First-principles data

ReWMo2O12 (I4mm) | DFT-PBEsol | volume 14 Å³/atom
TaNb2CN2 (P3m1), Ta_Nb^0 (next to 6 N), supercell size: 24 atoms | DFT-PBEsol | density of states within about 0.4 eV of the Fermi level 0.382 states/eV per atom
VW2CN2 (Amm2), (010) surface, 4.3 Å film | r2SCAN+rVV10 | density of states within about 0.2 eV of the Fermi level 0.696 states/eV per atom
MgSnAs2 (R3m) | SevenNet-l3i5 (machine-learned potential) | volume 29 Å³/atom
half-Heusler MgAuSn | DFT-PBE | calculated band gap 0.0 eV
In, (100) film, about 8 Å thick, with Ag for the outermost In | DFT-PBE (remark: doubtful) | density of states within about 0.2 eV of the Fermi level 0.494 states/eV per atom
MgTaNbO6 (P42nm), (100) face, film 4.8 angstroms in thickness | DFT-PBE | calculated band gap 3.1 eV
CaIn (I4/mmm), (100) face, film 3.6 angstroms in thickness | DFT-PBEsol | mean distance to the nearest neighbour 3.054 Å | distance between the film's outermost nuclei 3.161 Å | shortest distance between two atoms 2.855 Å
zinc-blende cadmium selenide, (110) face, film 10.8 angstroms in thickness | DFT (LDA) | surface energy 0.5 J/m2
Li2Zn2PAs (R3m), (11-20) face, film 6.2 angstroms in thickness | PET-OMat-S (machine-learned potential) | surface energy 0.5 J/m2
SnPbGe6Te8 (Cm) | revPBE (remark: doubtful: it includes the strain energy of another functional's geometry) | formation energy -0.1 eV/atom
Cd3SeTe2 (P3m1), (11-20) face, film 4.5 angstroms in thickness | DFT (LDA) | calculated band gap 1.9 eV
InAl3O6 (Cm), N substituting for O (site 4 of 6), 16.7% N | DFT-PBEsol | lattice constant a 12.64 Å | lattice constant b 3.015 Å | lattice constant c 5.823 Å | mean distance from the doped site to its 4 nearest neighbours 2.066 Å | change in volume per atom 2.109 %
GeSiO4 (P21), (001) face, film 14.3 angstroms in thickness | HSE06@PBE | calculated smallest direct gap 4.500 eV
nickel germanide, (001) slab, ca. 9 Å thick, outermost germanium exchanged for silicon | DFT-PBE (remark: doubtful) | density of states within about 0.2 eV of the Fermi level 0.507 states/eV per atom
Ga5P2As2Sb (Cm) | DFT-PBEsol | lowest optical phonon at the zone centre (negative if imaginary) 53.96 cm⁻¹
TaIrSi (Pnma), (010) face, film 7.6 angstroms in thickness | DFT-PBEsol | surface energy 3.2 J/m2
TaNbP2 (P-6m2), (11-20) face, film 6.6 angstroms in thickness | DFT-PBEsol | calculated band gap 0.0 eV
cesium iodide, (110) slab, ca. 10 Å thick, outermost cesium exchanged for potassium | DFT (LDA) | ionization potential 5.1 eV
MoSeTe (P63mc), two-dimensional crystal, 1-layer | HSEsol (remark: doubtful) | ionization potential 5.2 eV
ilmenite-type potassium metaantimonate | MACE-MPA-0 (machine-learned potential) | formation energy -1.8 eV/atom
Ba2Sn (Pnma), (010) face, film 11.4 angstroms in thickness | DFT (LDA) | calculated smallest direct gap 0.389 eV
α-silicon nitride, C_N (site 3 of 4), substitution level 1/16 | DFT-PBE | substitution energy 3.5 eV
zinc-blende ZnSe, (110) face, film 12.0 angstroms in thickness | DFT-PBEsol | surface energy 0.4 J/m2 [measured: surface energy = 0.6 J/m² ((110) face, fracture energy, fracture experiments)]
TiTaSi4 (P2/c) | DFT-PBEsol | lattice constant a 4.765 Å | lattice constant b 8.574 Å | lattice constant c 4.766 Å | density 6.699 g/cm³ | mean distance to the nearest neighbour 2.525 Å | β of the conventional cell 119.7 °
WS2 (P63/mmc), sheet, 1 layer | PET-MAD-S 1.6+D3(BJ) (machine-learned potential) | cleavage energy 0.5 J/m2
B2 RuTi, (110) face, film 8.6 angstroms in thickness | PET-OMat-S (machine-learned potential) | surface energy 2.5 J/m2
Sn2TeSSe2 (P2/m), two-dimensional crystal, 2 layers thick | PET-OMat-S+D3(BJ) (machine-learned potential) | cleavage energy 0.4 J/m2
MoSn2S6 (R-3), two-dimensional crystal, 2 layers thick | rev-vdW-DF2 (remark: doubtful: the cells may differ in a second way, such as a distortion that only some of them made, so their differences needn't come from the stated change) | mean distance to the nearest neighbour 2.445 Å | height between the outermost atoms 8.361 Å | mean spacing of the layers 5.552 Å
NaCuCl2 (P3m1) | r2SCAN+D3(BJ) | lowest optical phonon at the zone centre (negative if imaginary) 24.01 cm⁻¹
CdI2-type hafnium diselenide, two-dimensional crystal, 4 layers thick | WC | ionization potential 5.5 eV
ZrSn2GeO8 (I-4) | revPBE (remark: doubtful: the cell and its end members may not have kept one structure) | energy of mixing from Zr3GeO8 and Sn3GeO8 in the I-42m structure 5.544 meV/atom